r2SCAN predicts that an In atom (bonded to 6 O; 2.99 Å from the defect) at interstitial H (charge -1; as a hydroxyl; nearest metals Ga at 2.2 Å, Zn at 2.3 Å, Ga at 2.7 Å, Ga at 2.7 Å and In at 3.0 Å) in InGaZnO4 with an amorphous structure (remark: not checked against measurements; a learned potential made the glass; metals trap two of the electrons, and in HSE06 such forms are almost never as stable as charge +1; without the cell's charged background, about 0.2 eV higher per unit of positive charge; with the core hole its sign may differ) has an initial-state contribution to the In 1s binding energy shift from the average over In atoms in the defect-free film of 0.11 eV and an initial-state ΔBE(In 1s) vs. the same atom without the defect of 0.14 eV.
r2SCAN gives an In atom (bonded to 5 O; to 6 O without the defect; 2.26 Å from the defect) at an O vacancy (charge 0; the missing O was bonded to 3 In; nearest metals In at 1.5 Å, In at 2.0 Å, In at 2.3 Å, In at 3.4 Å and In at 3.6 Å) in amorphous In2O3 (remark: not checked against measurements; a learned potential made the glass; it may ionize in a larger cell; with the core hole its sign may differ) an initial-state contribution to the In 1s binding energy shift from the average over In atoms in the defect-free film of 0.10 eV and an initial-state ΔBE(In 1s) vs. the same atom without the defect of 0.46 eV.
r2SCAN gives an In atom (bonded to 6 O; 3.82 Å from the defect) at an O vacancy holding one H (charge +1; as H on metal; the missing O was bonded to 3 In and 1 Ga; nearest metals In at 2.0 Å, Ga at 2.0 Å, In at 2.7 Å, In at 3.3 Å and Ga at 3.6 Å) in a-In–Ga–Zn–O with cation ratio In:Ga:Zn = 2:1:1 (remark: not checked against measurements; a learned potential made the glass; without the cell's charged background, about 0.2 eV higher per unit of positive charge; with the core hole its sign may differ) an initial-state contribution to the In 1s binding energy shift from the average over In atoms in the defect-free film of 0.12 eV and an initial-state ΔBE(In 1s) vs. the same atom without the defect of 0.02 eV.
r2SCAN predicts that an In atom (bonded to 6 O; 3.77 Å from the defect) at an O vacancy holding one H (charge +1; as H on metal; the missing O was bonded to 2 In, 1 Ga and 1 Zn; nearest metals Zn at 1.9 Å, In at 2.2 Å, Ga at 2.4 Å, In at 2.6 Å and Zn at 3.1 Å) in a-In–Ga–Zn–O with cation ratio In:Ga:Zn = 2:1:2 (remark: not checked against measurements; a learned potential made the glass; without the cell's charged background, about 0.2 eV higher per unit of positive charge; with the core hole its sign may differ) has an initial-state contribution to the In 1s binding energy shift from the average over In atoms in the defect-free film of 0.52 eV and an initial-state ΔBE(In 1s) vs. the same atom without the defect of 0.01 eV.
r2SCAN gives an In atom (with a share of the trapped electrons; neighbours O at 2.13, 2.14, 2.18 and 2.49 Å; nearest metal In at 2.82 Å; 5.17 Å from the defect) at interstitial H (charge -1; as a hydroxyl; nearest metals In at 2.4 Å, Zn at 2.5 Å, In at 2.5 Å, In at 2.8 Å and In at 2.9 Å) in a-In–Ga–Zn–O with cation ratio In:Ga:Zn = 4:1:1 (remark: not checked against measurements; a learned potential made the glass; metals trap two of the electrons, and in HSE06 such forms are almost never as stable as charge +1; includes a lasting rearrangement of the glass; without the cell's charged background, about 0.2 eV higher per unit of positive charge; with the core hole its sign may differ) an initial-state contribution to the In 1s binding energy shift from the average over In atoms in the defect-free film of 0.29 eV and an initial-state ΔBE(In 1s) vs. the same atom without the defect of 0.02 eV.
r2SCAN gives an In atom (bonded to 5 O; 3.22 Å from the defect) at interstitial H (charge -1; as a hydroxyl; nearest metals Zn at 2.5 Å, In at 2.6 Å, In at 2.6 Å, Ga at 2.7 Å and Zn at 2.9 Å) in a-In–Ga–Zn–O with cation ratio In:Ga:Zn = 5:1:6 (remark: not checked against measurements; a learned potential made the glass; it may ionize in a larger cell; metals trap two of the electrons, and in HSE06 such forms are almost never as stable as charge +1; without the cell's charged background, about 0.2 eV higher per unit of positive charge; with the core hole its sign may differ) an initial-state contribution to the In 1s binding energy shift from the average over In atoms in the defect-free film of 0.04 eV and an initial-state ΔBE(In 1s) vs. the same atom without the defect of -0.02 eV.
r2SCAN predicts that an In atom (bonded to 5 O; 3.78 Å from the defect) at an O vacancy holding one H (charge -1; as H on metal; the missing O was bonded to 1 In and 2 Ga; nearest metals In at 1.6 Å, Ga at 1.7 Å, Ga at 2.0 Å, Zn at 3.4 Å and In at 3.8 Å) in amorphous In-Ga-Zn oxide (In:Ga:Zn = 1:2:1) (remark: not checked against measurements; a learned potential made the glass; metals trap two of the electrons, and in HSE06 such forms are almost never as stable as charge +1; without the cell's charged background, about 0.2 eV higher per unit of positive charge; with the core hole its sign may differ) has an initial-state contribution to the In 1s binding energy shift from the average over In atoms in the defect-free film of -0.08 eV and an initial-state ΔBE(In 1s) vs. the same atom without the defect of -0.20 eV.
r2SCAN predicts that an In atom (bonded to 5 O; 3.75 Å from the defect) at an O vacancy (charge +2; the missing O was bonded to 1 In and 4 Zn; nearest metals Zn at 2.0 Å, Zn at 2.0 Å, In at 2.3 Å, Zn at 2.8 Å and Zn at 2.9 Å) in amorphous InZnO_x (In/Zn = 1/3) (remark: not checked against measurements; a learned potential made the glass; without the cell's charged background, about 0.2 eV higher per unit of positive charge; with the core hole its sign may differ) has an initial-state contribution to the In 1s binding energy shift from the average over In atoms in the defect-free film of 0.32 eV and an initial-state ΔBE(In 1s) vs. the same atom without the defect of -0.06 eV.
r2SCAN predicts that an In atom (bonded to 6 O; 2.56 Å from the defect) at interstitial H (charge -1; as a hydroxyl; nearest metals In at 2.6 Å, Zn at 2.7 Å, In at 2.8 Å, Zn at 2.8 Å and Zn at 2.9 Å) in amorphous In-Zn oxide (In:Zn = 1:2) (remark: not checked against measurements; a learned potential made the glass; metals trap two of the electrons, and in HSE06 such forms are almost never as stable as charge +1; includes a lasting rearrangement of the glass; without the cell's charged background, about 0.2 eV higher per unit of positive charge; with the core hole its sign may differ) has an initial-state contribution to the In 1s binding energy shift from the average over In atoms in the defect-free film of -0.17 eV and an initial-state ΔBE(In 1s) vs. the same atom without the defect of -0.12 eV.
r2SCAN predicts that an In atom (bonded to 5 O; to 4 O without the defect; 3.43 Å from the defect) at interstitial H (charge +1; as a hydroxyl; nearest metals Zn at 2.4 Å, Zn at 2.4 Å, In at 2.7 Å, In at 3.4 Å and Ga at 3.5 Å) in amorphous In-Ga-Zn oxide (In:Ga:Zn = 2:2:1) (remark: not checked against measurements; a learned potential made the glass; without the cell's charged background, about 0.2 eV higher per unit of positive charge; with the core hole its sign may differ) has an initial-state contribution to the In 1s binding energy shift from the average over In atoms in the defect-free film of 0.04 eV and an initial-state ΔBE(In 1s) vs. the same atom without the defect of 0.02 eV.
r2SCAN gives an In atom (bonded to 6 O; 3.07 Å from the defect) at interstitial H (charge -1; as a hydroxyl; nearest metals In at 2.5 Å, Zn at 2.7 Å, In at 2.7 Å, In at 2.8 Å and In at 3.1 Å) in a-In–Ga–Zn–O with cation ratio In:Ga:Zn = 3:1:1 (remark: not checked against measurements; a learned potential made the glass; it may ionize in a larger cell; metals trap two of the electrons, and in HSE06 such forms are almost never as stable as charge +1; includes a lasting rearrangement of the glass; without the cell's charged background, about 0.2 eV higher per unit of positive charge; with the core hole its sign may differ) an initial-state contribution to the In 1s binding energy shift from the average over In atoms in the defect-free film of -0.13 eV and an initial-state ΔBE(In 1s) vs. the same atom without the defect of 0.15 eV.
r2SCAN predicts that an In atom (neighbours O at 2.06, 2.10, 2.14, 2.33 and 2.54 Å; nearest metal Ga at 3.12 Å; 3.83 Å from the defect) at an O vacancy (charge +2; the missing O was bonded to 2 In, 1 Ga and 1 Zn; nearest metals Ga at 1.7 Å, Zn at 2.1 Å, In at 2.4 Å, In at 2.5 Å and In at 3.5 Å) in amorphous In-Ga-Zn oxide (In:Ga:Zn = 2:3:1) (remark: not checked against measurements; a learned potential made the glass; includes a lasting rearrangement of the glass; without the cell's charged background, about 0.2 eV higher per unit of positive charge; with the core hole its sign may differ) has an initial-state contribution to the In 1s binding energy shift from the average over In atoms in the defect-free film of 1.00 eV and an initial-state ΔBE(In 1s) vs. the same atom without the defect of 1.03 eV.